Calculated properties

Formula  Space group  Case  Method  Remark  Result
MgBeSi2As4  No. 82  -  DFT-r2SCAN  -  density 3.817 g/cm³; mean distance to the nearest neighbour 2.356 Å; lattice constant a 5.578 Å; lattice constant c 10.88 Å; mean distance from Mg to its 4 nearest neighbours 2.543 Å; mean distance from Be to its 4 nearest neighbours 2.312 Å
zinc blende GaSb  No. 216  under an applied pressure of 4.5 GPa  r2SCAN+D3(BJ)  -  volume 26.5 Å³/atom
half-Heusler ScPdSb  -  -  DFT-PBEsol  -  volume 20.8 Å³/atom
MgZn2S3  No. 156  under an applied pressure of 2 GPa  HSE12  -  calculated band gap 4.05 eV
La2Ta3NbRu6  No. 107  -  PET-OMat-S (machine-learned potential)  -  shear modulus (Hill average) 56.19 GPa; Young's modulus (Hill average) 150.0 GPa; highest zone-centre vibration of the computed cell 233.1 cm⁻¹; Poisson's ratio (Hill average) 0.335; longitudinal speed of sound in a polycrystal 4.427 km/s; transverse speed of sound in a polycrystal 2.207 km/s
CdIn2SnAs4  No. 121  -  PET-MAD-S 1.6 (machine-learned potential)  -  formation energy -0.28 eV/atom
V6IrGe  No. 200  -  DFT-HSE06  -  Poisson's ratio (Hill average) 0.301; longitudinal speed of sound in a polycrystal 6.529 km/s; transverse speed of sound in a polycrystal 3.485 km/s; elastic Debye temperature 490.7 K
Ta2W2CN3  No. 6  -  DFT-r2SCAN  -  density of states within about 0.2 eV of the Fermi level 0.244 states/eV per atom
La2PdCuGe2  No. 187  uniaxial [1-100] strain of +1.6%  DFT-PBEsol  -  lowest optical phonon at the zone centre (negative if imaginary) 14.72 cm⁻¹
Hf3BN  No. 160  -  DFT-HSE06  -  calculated band gap 0.00 eV
Ag3TiF7  No. 8  with the lattice vectors of Ag3HfF7  DFT-HSE06  -  calculated smallest direct gap 4.097 eV
Hg2Zn3S2Te3  No. 160  -  DFT-PBEsol  without LO-TO splitting  highest zone-center phonon 308 cm-1
BaCuZnAl  R3m  -  PET-MAD-S 1.6 (machine-learned potential)  without LO-TO splitting  highest zone-center phonon 299 cm-1
CaHfN2  I-42d  -  DFT-r2SCAN  -  density 6.238 g/cm³; mean distance to the nearest neighbour 2.143 Å; lattice constant a 5.428 Å; lattice constant c 8.911 Å; mean distance from the Ca site to its 4 nearest neighbours 2.406 Å
Ge4RuP4  No. 1  -  DFT-PBEsol  -  lowest optical phonon at the zone centre (negative if imaginary) 128.7 cm⁻¹
GeSi6C  R3m  at 10 GPa  SevenNet-0 (machine-learned potential)  without LO-TO splitting  highest zone-center phonon 691 cm-1